Computed values

r2SCAN meta-GGA gives ordered KFeAl0.5Ga0.5H6 [C2, no. 5] a mixing energy relative to KFeAlH6 and KFeGaH6 in the P312 structure of -0.218 meV atom⁻¹.